Q: What does HISS give for a Si dangling bond (backed by three O) near the interface of SiO2 on Si(001) (model 4) (3.8 Å into the amorphous SiO2 from interface 1) (remark: one site in one model; one charge is only metastable; the same calculation in HSE06 missed its lab check)?
A: The transition level above valence band of Si (+1/0) is 1.44 eV and the transition level above valence band of Si (0/-1) is 2.53 eV.